gaseous Ag(PMe3), name: (trimethylphosphine)silver by ωB97M-V//ωB97X-D3(BJ) → Ag 5s weight in the excess-electron MO of the fragmented anion 97 %, RMS radius of the excess-electron orbital in the fragmented anion 2.3 angstrom